| crystal | space group | case | method | remark | result |
|---|---|---|---|---|---|
| Cr₃Mo₅N₈ | Pmm2 | neutral Mo-site vacancy (site 3 of 4), relative to the pure elements, supercell of 32 atoms | PET-OMat-S (machine-learned potential) | - | formation energy E_f 0.9 eV |
| Mg2Hg2ZnS5 | Cm | neutral S vacancy (next to 1 Hg, 1 Mg and 2 Zn), 30-atom cell | PBEsol | - | computed maximum bandgap in the neighbourhood of the Fermi energy 1.604 eV; computed occupied-unoccupied gap 1.604 eV |
| CNSe₂Y₄ | P2/m | neutral N-site vacancy, relative to the pure elements, supercell of 32 atoms | r2SCAN | - | formation energy E_f 4.2 eV |
| Au2SnSb | R3m | (11-20) surface, 6.2 Å film | PBEsol | - | mean density of states in a window of roughly ±0.2 eV centred on EF 0.510 states/eV per atom |
| In₂LaRh(001) surface | Cmcm | film thickness 15.8 Å | BEEF-vdW | - | computed VBM–CBM gap 0.0 eV |
| Al₂Au₂U(110) surface | Cmme | film thickness 8.5 Å | rVV10 | not the ground state; doubtful: differences from other cells or methods may come from unequal k-meshes, smearings or other settings | maximum atom-resolved spin moment 2.510 μ_B |
| CMgTi₂ | R3̄m | - | HSE06 | - | computed VBM–CBM gap 0.0 eV |
| Ag₅MgSr | I4̄m2 | neutral Ag-site vacancy (11-fold site), relative to the pure elements, supercell of 28 atoms | SevenNet-l3i5 (machine-learned potential) | - | formation energy E_f 0.5 eV |